- bare InP(110), surface In atom (bonded to 3 P, and to O of the adsorbate; 0.4 Å below the adsorbate-free surface's top heavy atom) beside reacted H2O2 (split into O (on P) and H2O (on In)), coverage 0.68 per nm²: PBEsol ΔSCF on r2SCAN+rVV10 geometries (remark: its lab check passed, but had no case like this; its calibration, in a metal, may not carry over; other products may be lower) E_B(In 3d5/2) (adsorbate-free surface E_vac = 0, calibrated to one experimental line) 449.11 eV
- SiO2 on Si(001) (model 3), Si dangling bond (backed by three Si, a centre of the Pb family) near the interface, 0.9 Å into the Si from interface 1, total charge 0, reaction: Si-H + NH3 → Si-NH2 + H2: r2SCAN + transition-state theory with a kT/h prefactor (remark: one path at one site in one model; not checked against measurements) decadic logarithm of the forward rate constant in 1/s, corrected for zero-point energy, at 125 °C -3.0, decadic logarithm of the forward rate constant in 1/s, corrected for zero-point energy, at 400 °C 3.8, common logarithm of the zero-point-corrected back-reaction rate in s⁻¹ at 125 °C -2.6, common logarithm of the zero-point-corrected back-reaction rate in s⁻¹ at 400 °C 4.0